Computed values

r2SCAN+rVV10 predicts that hydroxylated rutile SnO2(110), with 4.7 terminal OH and 4.7 bridging OH per nm², after adsorbing 4.7 HF per nm² (1.29 nm^2 surface supercell) (remark: sensitive to the slab's thickness) has an average Bader charge on added F atoms coordinated to 1 Sn of -0.76 e and a r(F-Sn), average bond length for added F atoms bonded to 1 Sn of 1.969 angstrom.
transition-state theory on rev-vdW-DF2//r2SCAN+rVV10 gives (ethylcyclopentadienyl)(pyrrolyl)ruthenium adsorbed on a full inhibitor layer of bis(dimethylamino)dimethylsilane (bound by SiMe2(NMe2)2 → SiC6H17N2* + ½ H2; 1.9 per nm²) on bare Ru(0001) (1.57 nm² cell, gas at 10 Pa) (remark: not checked against measurements; it binds more strongly between the inhibitors; rates may be too high at low temperature; with estimated vibrations) a base-10 logarithm of the equilibrium fractional coverage of the intact adsorbate at 250 °C, without reactions of -8.7.
DFT-r2SCAN gives a Si dangling bond (backed by two O and one Si) with added OH near the interface of SiO2 on Si0.75Ge0.25(110) strained to Si (distance from interface 1 into the amorphous SiO$_2$: 1.4 Å) (remark: one site in one model; the site was built around H, so may be tight; a lower structure may be missing; not checked against measurements) a BE relative to a free OH radical (positive = bound), charge state 0 initial and final of 5.50 eV, a binding energy (positive if bound) relative to a free OH radical (Fermi level at the VBM of Si0.75Ge0.25) of 5.45 eV, a binding energy (positive if bound) relative to a free OH radical (Fermi level at mid-gap of Si0.75Ge0.25) of 5.50 eV and a binding energy (positive if bound) relative to a free OH radical (Fermi level at the CBM of Si0.75Ge0.25) of 5.50 eV.
optB88-vdW//r2SCAN+rVV10 predicts that the reaction MoCl5 → MoCl4* + Cl* at a full inhibitor layer of p-toluidine (bound by toluidine → C7H8N* + ½ H2; 2.0 per nm²), less one molecule per cell, on bare molybdenum(110) (simulation cell cross-section 1.54 nm²) (remark: not checked against measurements; other bonds change too) has a ΔE$_{rxn}$ (separated reactants → adsorbed products) of -7.24 eV.
HSE06 ΔSCF on r2SCAN+rVV10 geometries predicts that a Cl atom (bonded to In; accepting an H bond from O; one of 3 alike) of intact adsorbed InCl3 on α-cristobalite SiO$_2$(101) with 4.9 Q³ silanols/nm² (adsorption density 0.61 nm⁻²) (remark: not checked against measurements) has an E$_B$(Cl 2p3/2) − E$_B$(Cl 2p3/2, Cl bonded to In in InCl$_3$ gas) of -1.03 eV.
HSE06 on r2SCAN geometries gives an In atom (neighbours O at 2.05, 2.09, 2.10 and 2.16 Å; nearest metal Ga at 3.17 Å; 2.1 Å from the defect) at an O vacancy (charge +2; the missing O was bonded to 2 In, 1 Ga and 1 Zn; nearest metals In at 2.1 Å, Ga at 2.2 Å, Zn at 2.5 Å, Zn at 3.6 Å and In at 3.6 Å) in amorphous In-Ga-Zn oxide (In:Ga:Zn = 1:3:2) (remark: such values missed their lab check, which had only other elements; a learned potential made the glass) a ¹¹⁵In NMR quadrupolar coupling parameter C_Q of -185 MHz and an asymmetry parameter η of the electric field gradient tensor of 0.65.
r2SCAN molecular dynamics predicts that one impact of a neutral 50 eV Ar atom on Cl/Si(100)-(2×1) (two Cl per dimer, one on each atom) (incident at 75° from the normal, on a line that passes 0.97 Å from Cl 1.9 Å above the top and 0.70 Å from Cl 1.9 Å above the top, slab at 0 K, depths below the host's highest atom, negative above it) (remark: one trajectory, not a mean) has a projectile d$_{NN}$ (t = 0.8 fs) of 3.72 angstrom, a projectile d$_{NN}$ (t = 5 fs) of 3.42 angstrom, a projectile d$_{NN}$ (t = 9.2 fs) of 3.21 angstrom, a projectile d$_{NN}$ (t = 13.4 fs) of 3.14 angstrom, a projectile d$_{NN}$ (t = 17.6 fs) of 3.19 angstrom and a projectile d$_{NN}$ (t = 21.7 fs) of 3.16 angstrom.
harmonic transition-state theory on rev-vdW-DF2 gives the reaction Al(N(CH3)2)2(EtCp)* → Al(N(CH3)2)2* + (EtCp)* on Al/Ir-terminated IrAl(110) (remark: this method missed its lab check on barriers) a lg(k$_{fwd}$/s⁻¹) at 200 °C of 6.7, a lg(k$_{fwd}$/s⁻¹) at 300 °C of 8.0, a lg(k$_{fwd}$/s⁻¹) at 400 °C of 8.9, a common logarithm of the rate constant of the back reaction in s⁻¹ per site, at 300 °C and unit coverages of 2.2 and a log10 γ at 300 °C, γ = reaction probability per gas-surface collision of 0.0.
RPBE on r2SCAN+rVV10 geometries predicts that single Fe adatom on freestanding single-layer h-BN with an N-centred tetravacancy (central N and its three neighbours removed) (remark: not checked against measurements; leaving the opening costs more) has a penetration barrier through the sheet from the landing site of 0.07 eV.
HSE06-D3//r2SCAN+rVV10 predicts that NF$_3$ bound to hydroxylated monoclinic ZrO$_2$(-111), areal density of bridging OH 4.5/nm² (coverage 0.75 per nm², reacted: split into NO (with O from the surface, unbound) and 3 × F (on Zr), 3 F-N bonds opened) (remark: not checked against measurements; other products may be lower) has an E$_{ads}$ for reactive adsorption from the gas phase (negative if exothermic) of -5.25 eV.
ωB97M-V/SMD//B3LYP-D4 predicts that the aqueous cleavage of the Si-N bond of Si(NHSiH3)3-NH2 (a cluster model of silicon nitride) by water (helped by acetic acid) (1 M etchant, 3 more waters treated explicitly, associative channel) (remark: this method missed its lab check) has a reactant complex (RC) electronic energy relative to infinitely separated reactants of -59.4 kJ/mol, an electronic energy of TS1 (Si–O bond formation) relative to the isolated reactants of -36.4 kJ/mol, a first-intermediate (adduct) electronic energy relative to the free reactants of -51.7 kJ/mol, an electronic energy of the hydrogen-transfer transition state (TS2) referenced to the infinitely separated reactants of -51.5 kJ/mol, an INT2 (adduct) electronic energy relative to infinitely separated reactants of -69.5 kJ/mol and a ΔE(TS3, Si–N cleavage) relative to isolated reactants of -63.0 kJ/mol.
HSE06 on r2SCAN geometries predicts that an O atom (bonded to 1 Ga and 2 Zn; to 1 In, 1 Ga and 2 Zn without the defect; 3.61 Å from the defect) at interstitial H (charge -1; as a hydroxyl; nearest metals Ga at 2.3 Å, Zn at 2.5 Å, Ga at 2.7 Å, Ga at 2.8 Å and Zn at 3.0 Å) in amorphous InGaZnO$_4$ with a low mass density of 4.75 g cm⁻³ (remark: such values missed their lab check; a learned potential made the glass; it may ionize in a larger cell; metals trap two of the electrons, and in HSE06 such forms are almost never as stable as charge +1; includes a lasting rearrangement of the glass) has a C_Q(¹⁷O) of 3.13 MHz.
PBE0-D3(BJ) gives the gas-phase reaction Sb(OEt)3 + NH3 → Sb(NH2)(OEt)2 + EtOH (remark: not checked against measurements; the barrier from the reactants' complex may be much higher) a Δ‡H (one step, 298 K, from separated reactants) of 61.8 kJ/mol and an entropy of activation at 298 K and 1 bar (elementary step, from separated reactants) of -171 J/(mol K).
B2GP-PLYP-D3(BJ)//ωB97X-D3(BJ) predicts that the gas-phase dissociative electron attachment e⁻ + CrOF → CrO + F⁻ (remark: not checked against measurements; spin-contaminated) has a thermochemical threshold E$_{th}$(0 K) of 2.38 eV.
r2SCAN+rVV10 predicts that HfO$_2$ (polar orthorhombic Pca2₁) doped with Ba on 3.12% of the cation sublattice and charge-balanced by vacancies on 1.56% of O sites (Hf$_{31}$BaO$_{63}$ SQS supercell, one configuration, matched to the polar phase's (001) plane at 0% biaxial strain, own lowest-energy orientation) (remark: not checked against measurements) has a calculated energy band gap (counting any defect levels) of 4.50 eV.
HISS gives a Si dangling bond (backed by two N and one O) with added OH near the interface of Si2N2O on Si(001) (distance from interface 1 into the amorphous Si$_2$N$_2$O: 3.5 Å) (remark: one site in one model; the site was built around H, so may be tight; a lower structure may be missing; not checked against measurements) a passivation reaction energy (negative if exothermic) exchanging atoms with O2 molecules and H2 molecules (Fermi level at mid-gap of Si) of -5.44 eV and a H$_2$O passivation energy E$_{pass}$ with 1/2 H$_2$ evolved (E$_F$ = E$_v$ + E$_g$/2 of Si, exothermic if negative) of -2.68 eV.
DFT-r2SCAN gives the point defect $\mathrm{Au_{Hf}}$ in m-hafnia (q = +1) (remark: such values missed their lab check, which had only other elements) an initial-state Hf 4f BE shift vs. pristine bulk (one atom, 3.2 Å from defect center) of 0.28 eV, an initial-state ΔBE(Hf 4f) w.r.t. perfect crystal (one atom at r = 3.4 Å from defect center, 3rd highest value of 3 site types at this r) of 0.19 eV, an initial-state Hf 4f core-level shift (ΔBE) from pristine bulk for one atom in the shell 3.4 Å from the defect center, ranked 2nd of the shell's 3 site classes by decreasing value of 0.25 eV, an initial-state ΔE$_B$(Hf 4f), defective minus perfect crystal, for a single atom 3.4 Å from the defect centre (highest signed value of 3 site types there) of 0.33 eV, a Hf 4f binding energy shift from the defect-free crystal in the initial-state approximation, for one atom 3.6 Å from the defect centre (lower value of 2 site types at this distance) of -0.03 eV and an initial-state Hf 4f core-level shift (CLS, binding-energy scale) from pristine bulk for one atom in the shell 3.6 Å from the defect center, higher in value of the shell's 2 site classes of 0.06 eV.
r2SCAN+rVV10 predicts that lone molybdenum adatom on suspended monolayer 1H-WS$_2$ with one oxygen dopant replacing an S atom of the upper face (remark: not checked against measurements; assumes that the spin changes freely; a lower state that displaces an atom of the sheet isn't counted) has a through-plane migration barrier across the sheet from the deepest site of 3.86 eV.
optB88-vdW//rev-vdW-DF2 predicts that TaHCp2 adsorbed on Si-terminated TaSi2(10-12) (remark: the same calculation in rev-vdW-DF2 missed its lab check) has a reaction energy of formation from solid tantalum, gaseous CH$_4$ and gaseous H$_2$ of 9.26 eV.
RPBE//rev-vdW-DF2 predicts that Rh(acac)(CO)2 adsorbed on Rh(111) precovered with 23.5 B per nm² (1.57 nm² cell, acac: acetylacetonate) (remark: the same calculation in rev-vdW-DF2 missed its lab check on clean surfaces; the surface itself rearranges; the layer has a lower arrangement that the search missed; the search may have missed a lower arrangement of the layer) has a chemisorption or physisorption energy (negative if bound) of -1.38 eV and a ΔE$_{ads}$ relative to the clean surface (positive = weaker adsorption) of -0.70 eV.
ωB97M-V/SMD//B3LYP-D4 gives the second transition state in the aqueous cleavage of the Ge-Ge bond of Ge(GeH3)(OH)2-GeH3 (a cluster model of germanium) by water (3 further explicit waters, in pure water, associative path; at this point: Ge-Ge breaks) a Wiberg bond order between the central Ge and the leaving Ge of 0.18, a charge of the central Ge in Knizia's intrinsic atomic orbital scheme of 1.28 e and an IAO charge q(Ge) of the leaving atom of -0.37 e.
transition-state theory on rev-vdW-DF2 predicts that a single nickel adatom on bare TiN(111) ending in Ti (remark: the same calculation in r2SCAN+rVV10 missed its lab check on barriers; the program warned about an electronic state; only a scale, as the barrier is under 3 kT) has a Γ$_{hop}$ per path in the easiest direction at 400 °C of 1.2e+11 s⁻¹.
RPBE on rescaled rev-vdW-DF2 geometries predicts that the CoSi(100) slab with one Ni atom substituted at the Co site 3.0 Å below its Co/Si-terminated surface (remark: the same calculation in rev-vdW-DF2 missed its lab check on pure metals) has a segregation energy relative to the equivalent site 4.3 Å below the surface (negative if this site is favored) of -0.03 eV.
HSE06 on r2SCAN+rVV10 geometries gives a free-standing (-111) slab of monoclinic (P21/c) Hf$_{0.5}$Zr$_{0.5}$O$_2$ with 3 cation layers (alternating Hf/Zr layers, 4 substitution(s) of 2 F for one O per 44 Å² cell on each side) (remark: this method missed its lab check; the k-mesh can miss a band edge) a depth of the bulk valence band maximum below the average of the two surface vacuum levels of 10.65 eV.
DFT-PBEsol gives Hg$_2$Pt in P4/mmm, #123 (r2SCAN-relaxed structure) (remark: the lattice has imaginary phonons at 295 K in one or more functionals) a ballistic-limit conductance per cross-sectional area, current crossing the (001) plane of 0.525 ×10¹⁵ S/m², a ballistic-limit conductance per cross-sectional area, current crossing the (100) plane of 0.539 ×10¹⁵ S/m², a ballistic-limit conductance per cross-sectional area, current crossing the (110) plane of 0.663 ×10¹⁵ S/m², a ballistic-limit conductance per cross-sectional area, current crossing the (101) plane of 0.496 ×10¹⁵ S/m² and a ballistic-limit conductance per cross-sectional area, current crossing the (111) plane of 0.487 ×10¹⁵ S/m².
DFT-HSE06 predicts that C on Al's site in alpha-Al2O3 in R-3c (charge 0, spin 1/2, about C3 symmetry, nucleus: Al with 6 O at 1.76 to 2.19 Å, 2.95 Å from the atom with the most spin, mean of 3 alike) (remark: the isotropic part lacks core polarization) has a principal ²⁷Al hyperfine coupling of smallest magnitude of 7.01 MHz, an intermediate-magnitude principal component of A(²⁷Al) of 7.38 MHz and a largest-magnitude principal value of the ²⁷Al hyperfine tensor of 10.8 MHz.
RPBE//rev-vdW-DF2 predicts that the reaction SiF3* → SiF2* + F* on Si-terminated Mo5Si3(110) (remark: not checked against measurements) has a surface reaction energy ΔE, each adsorbate in its own cell of 0.12 eV.
ωB97M-V//ωB97X-D3(BJ) predicts that the post-reactive complex in the gas-phase abstraction reaction of RhCl₃ with SiH₃ to give RhCl₂ and SiH₃Cl (spin multiplicity 2) (remark: not checked against measurements; a ground state's spin is unsure) has a relative enthalpy at 298 K (vs. separated reactants) of -327.3 kJ/mol.
RPBE on rescaled r2SCAN geometries predicts that a free-standing [2-1-10] nanowire (d = 0.65 nm) of vanadium disilicide in P6$_2$22, #180 (modeled as a periodic V$_4$Si$_8$ cell of 12 atoms) (remark: this method missed its lab check on elements' work functions; partly reconstructed from the ideal cut) has a workfunction ϕ of 4.50 eV.
HISS predicts that V_O + N near the interface of a-Al$_2$O$_3$ on a-InGaZnO$_4$ (distance from interface 1 into the amorphous InGaZnO$_4$: 0.2 Å) (remark: one site in one model; shallow levels aren't counted; includes a wider rearrangement of the stack) has an equilibrium charge state for E$_F$ = E$_{VBM}$ of a-InGaZnO$_4$ of 4 e and an equilibrium defect charge in the n-type limit, E$_F$ = E$_C$ of amorphous InGaZnO$_4$ of -1 e.
DD-r2SCAN gives the point defect $\mathrm{Ta_{i}}$ in 4H-silicon carbide (total spin moment of 1 μB in the 0 charge state and 0 μB in the -1 charge state) a (0/1-) acceptor level above the valence band of 2.95 eV and a (0/1-) acceptor level below the conduction band of 0.56 eV.
CCSD(T)//ωB97X-D3(BJ) predicts that the CH$_2$F⁺ + F + 2e⁻ channel in electron ionization of gaseous CH$_2$F$_2$ has a thermochemical threshold E$_{th}$(0 K) of 14.07 eV.